DFT results

Task: estimate the LAK result for an O vacancy in a stack of amorphous HfO2 between TiN(001) electrodes with 5.2 more O per nm² (5.6 Å from the electrode's outer plane at interface 2, in the amorphous HfO2, at a site bonded to 3 Hf, 8.6×10¹³ per cm²) (remark: one site in one model; the defect moves or rebonds away from this site; includes another atom's leaving its site; includes a wider rearrangement of the stack; not checked against measurements).
Answer: defect formation energy at the electrode Fermi level, referenced to O2 molecules 1.98 eV, ΔE for O scavenging from this site into an inner N site of the electrode, displaced N towards or into the interface (negative if favourable) 2.60 eV and energy change on moving this site's O atom to the closer interface (negative if energetically favorable) 0.36 eV

Task: estimate the ωB97X-D3(BJ) result for the vapor-phase ligand metathesis of MoO2F2 with AlI3 giving MoO2FI and AlFI2.
Answer: r(Mo–F) of the reacting bond in the first reactant 1.84 Å, BO_Mayer(Mo–F) of the reacting bond in reactant 1 0.82, first reactant's Hirshfeld charge on molybdenum 1.10 e, reacting Al-I bond distance in reactant 2 2.43 Å, Al–I Mayer bond order in the second reactant (reacting bond) 1.29 and q(Al) (Hirshfeld, second reactant) 0.35 e